First-principles data

DFT-r2SCAN run on rhombohedral Sr2NF (space group R-3m, No. 166), 300 K finished: frequency below which heat is carried (50%) = 83 cm-1, frequency below which heat is carried (90%) = 315 cm-1
DFT-r2SCAN run on Sr2Cu2S3 (space group C2/m), at 300 K finished: frequency below which heat is carried (50%) = 46 cm-1, frequency below which heat is carried (90%) = 100 cm-1
DFT-r2SCAN run on monoclinic Ru2SrBa3O9 (space group C2/c, No. 15), 300 K finished: frequency below which heat is carried (50%) = 59 cm-1, frequency below which heat is carried (90%) = 470 cm-1
DFT-r2SCAN run on orthorhombic AuRbO2 (space group Cmcm, No. 63), 300 K finished: frequency below which heat is carried (50%) = 126 cm-1, frequency below which heat is carried (90%) = 242 cm-1
DFT-r2SCAN run on ZnAl2SeS3 (space group P1), at 600 K finished: frequency below which heat is carried (50%) = 47 cm-1, frequency below which heat is carried (90%) = 83 cm-1
DFT-r2SCAN run on rhombohedral Sr6ScGaB6O18 (space group R-3, No. 148), 600 K finished: frequency below which heat is carried (50%) = 59 cm-1, frequency below which heat is carried (90%) = 171 cm-1
r2SCAN+rVV10 run on orthorhombic Cs2S3 (space group Cmc21, No. 36), 300 K finished: frequency below which heat is carried (50%) = 25 cm-1, frequency below which heat is carried (90%) = 50 cm-1
r2SCAN+U run on Bi2Fe4O9 (space group Pbam), at 300 K finished: frequency below which heat is carried (50%) = 37 cm-1, frequency below which heat is carried (90%) = 197 cm-1
DFT-r2SCAN run on Cu2HfTe3 (space group C2/m), at 600 K finished: frequency below which heat is carried (50%) = 27 cm-1, frequency below which heat is carried (90%) = 60 cm-1
r2SCAN+rVV10 run on rhombohedral In4CdP4Se (space group R3m, No. 160), 600 K finished: frequency below which heat is carried (50%) = 51 cm-1, frequency below which heat is carried (90%) = 91 cm-1
DFT-r2SCAN run on B-Ta2O5, 600 K finished: frequency below which heat is carried (50%) = 62 cm-1, frequency below which heat is carried (90%) = 320 cm-1
DFT-r2SCAN run on Ta2AlC MAX phase (space group P63/mmc), at 600 K finished: frequency below which heat is carried (50%) = 109 cm-1, frequency below which heat is carried (90%) = 171 cm-1
DFT-r2SCAN run on AcOCl (space group P4/nmm), at 600 K finished: frequency below which heat is carried (50%) = 66 cm-1, frequency below which heat is carried (90%) = 340 cm-1
DFT-r2SCAN run on ZnInON (space group Pca21), at 300 K finished: frequency below which heat is carried (50%) = 59 cm-1, frequency below which heat is carried (90%) = 151 cm-1
DFT-r2SCAN run on Ba4InNbO8 (space group Cmmm), at 300 K finished: frequency below which heat is carried (50%) = 50 cm-1, frequency below which heat is carried (90%) = 217 cm-1
DFT-r2SCAN run on tetragonal Sc2Ba3O6 (space group I4/mmm, No. 139), 300 K finished: frequency below which heat is carried (50%) = 63 cm-1, frequency below which heat is carried (90%) = 320 cm-1